[PET-OMAD-S (machine-learned potential)] Na2IF (P4/mmm) (remark: doubtful: the cell and its end members may not have kept one structure): mixing energy relative to NaI and NaF in the Fm-3m structure = 313.0 meV atom⁻¹
[LDA] Na4IF3 (Pm-3m) (remark: doubtful: the cell and its end members may not have kept one structure): mixing energy relative to NaI and NaF in the Fm-3m structure = 388.8 meV atom⁻¹